DFT results

compound, space group, system, theory, remark, result
Cu₂HgGeS₃Se, "Cm, No. 8", -, MACE-MPA-0 (machine-learned potential), -, formation energy -0.28 eV per atom
TiNi2CuAl2, Amm2, -, HSE06 hybrid DFT, doubtful: it includes the strain energy of another functional's geometry, formation energy -0.41 eV per atom
intermetallic SrPtGa₃(100) slab, "Cmcm, No. 63", 9.4 Å thick, r2SCAN meta-GGA, -, surface energy 1.17 J/m²
Sr₂AgPdNi₇Au, "P6̄m2, No. 187", -, WC, doubtful: it includes the strain energy of another functional's geometry, energy of mixing from Sr2AgPdAu8 and Sr2AgPdNi8 in the P-6m2 structure 26.77 meV/atom